compound & system & method & remark & polar displacement of cations relative to anions at the film center, toward the positive surface [angstrom] \\
\hline
substrate-free HfO$_2$ film with a thickness of 5 cation layers, cut parallel to the (101) plane of the polar Pca21 crystal & polar axis ∥ c, adsorbate-free & r2SCAN+rVV10 & not checked against measurements; it may have no barrier to the lower form; only metastable & 0.074 \\